Computed values

[rev-vdW-DF2//r2SCAN+rVV10] Si(111) surface with each topmost Si atom bonded to one H atom, etch step (*Si)GeI3 + H2O(g) → *SiH + GeI3(OH)(g) (H2O breaking the last Ge-Si back bond), 1.15 nm² cell (remark: not checked against measurements): initial-state adsorption energy E_ad (negative for binding) = -0.24 eV, net energy change from isolated reactants to isolated products = 0.64 eV, E(adsorbed products) − E(separated reactants) = 0.23 eV, desorption energy of the gas-phase product = 0.41 eV
[HSE06-D3(BJ)//r2SCAN+rVV10] clean GaP(110), reaction H2O(g) → OH* + H* (dissociative adsorption; OH goes to the Ga atom and H to the P atom) at two bonded surface atoms (bare Ga and bare P), 1.25 nm² cell (remark: not checked against measurements): reactant E_ad (negative for exothermic adsorption) = -1.04 eV, energy change on forming the product from the separated reactants = -0.73 eV
[r2SCAN+rVV10] OH-terminated α-cristobalite SiO2(101) with 4.9 OH nm⁻² as single silanols, reaction O-Sn(tBu)(NMe2)2* + NH3 → O-Sn(tBu)(NH2)(NMe2)* + HNMe2 (co-reactant's ligand exchange; following O-H* + Sn(tBu)(NMe2)3 → O-Sn(tBu)(NMe2)2* + HNMe2; the grafted Sn is bonded to one O of the surface), 1.63 nm² cell (remark: not checked against measurements): reactant E_ad (negative for exothermic adsorption) = -0.67 eV, net energy change from isolated reactants to isolated products = -0.04 eV, ΔE_rxn from separated reactants to products still adsorbed on the surface = -0.46 eV, desorption energy of the gas-phase product = 0.42 eV
[HSE06-D3(BJ)//r2SCAN+rVV10] β-Si3N4(0001) terminated with 6.0 NH2/nm² and 6.0 NH/nm², etch step (*N)2GeF2 + HF(g) → (*N)GeF3···*NH (HF adding across the Ge-N back bond; once the site has reacted with 1 HF; Ge in place of the reacting Si atom; the site also has a dative bond to *NH2), 1.50 nm² cell (remark: not checked against measurements): binding energy of the reactant on the surface before reaction (negative if bound) = -0.86 eV, product energy with respect to the separated reactants = -0.44 eV, reaction energy ΔE = E(product) − E(separated reactants), most favorable site found = -0.57 eV